Computed values

Task: estimate the LAK on r2SCAN geometries result for an O atom (bonded to 3 In; 3.64 Å from the defect) at an O vacancy (charge 0; the missing O was bonded to 1 In, 1 Ga and 2 Zn; nearest metals Ga at 1.5 Å, In at 1.9 Å, Zn at 2.4 Å, Zn at 2.5 Å and Zn at 3.6 Å) in reduced-density amorphous InGaZnO4 (ρ = 5.24 g cm⁻³) (remark: such values missed their lab check; a learned potential made the glass).
Answer: ¹⁷O quadrupolar coupling constant C_Q 5.41 MHz